{"compound": "Sn2O3", "space_group": "R-3", "system": "at 300 K", "method": "r²SCAN+rVV10", "lattice thermal conductivity [W m⁻¹ K⁻¹]": 20, "isotope-pure lattice thermal conductivity (LTC) [W m⁻¹ K⁻¹]": 20, "lattice thermal conductivity κ_L for 100 nm grains [W m⁻¹ K⁻¹]": 7.2, "lattice thermal diffusivity [mm²/s]": 10, "constant-volume volumetric heat capacity ρc_v [MJ/(m³ K)]": 1.95, "specific-heat-weighted anharmonic phonon linewidth in percent of frequency": 1.1}
{"compound": "CaSnRuO6", "space_group": "#163", "system": "calculated at 300 K", "method": "r2SCAN meta-GGA", "remark": "metallic, and in good metals electrons carry most of the heat; the lattice part leaves out scattering by electrons, so may be too high", "lattice thermal conductivity along the a axis [W m⁻¹ K⁻¹]": 5.3, "lattice thermal conductivity along the b axis [W m⁻¹ K⁻¹]": 5.3, "phonon thermal conductivity parallel to c [W m⁻¹ K⁻¹]": 2.8}